Computed values

Formula  System  Theory  Remark  XPS chemical shift ΔE_b of the O 1s level relative to its mean in the defect-free film [eV]
amorphous In-Zn oxide (In:Zn = 1:3)  O atom (neighbours Zn at 1.81 Å (which has 3 O), Zn at 1.88 Å (4 O), Zn at 2.06 Å (4 O), Zn at 2.07 Å (4 O); 2.76 Å from the defect) at an O vacancy (charge +2; the missing O was bonded to 1 In and 3 Zn; nearest metals Zn at 2.4 Å, In at 2.4 Å, Zn at 2.5 Å, Zn at 2.7 Å and Zn at 2.9 Å)  LAK ΔSCF on r2SCAN geometries  not checked against measurements; a learned potential made the glass; without the cell's charged background, about 0.2 eV higher per unit of positive charge  0.71